Simulation summary

rock salt calcium sulphide in Fm-3m, on the r2SCAN structure by HSE06 hybrid DFT (remark: on the structure from r²SCAN, of the electrons alone, at long wavelengths) -> refr. index 2.11, n_max − n_min 0.000
BiTeI in P3m1 by RPBE (remark: it relaxed far from the starting structure; of the electrons alone, at long wavelengths) -> refr. index 2.68, n_max − n_min 1.30
2H-tin(IV) sulfide in P-3m1, on the r2SCAN+rVV10 structure by r2SCAN+rVV10 with independent particles and r2SCAN+rVV10's gap, at long wavelengths -> refr. index 2.75, n_max − n_min 0.128 [experiment: refractive index = 2.85 (in the basal plane), size of the birefringence = 0.69 (CdI2 type, single crystal, at 690 nm)]
w-aluminium nitride, on the r2SCAN structure by r2SCAN with independent particles and HSE06's gap, at 589 nm -> refr. index 2.03, n_max − n_min 0.0404 [experiment: refractive index = 2.15 (wurtzite, 300 K, infrared)]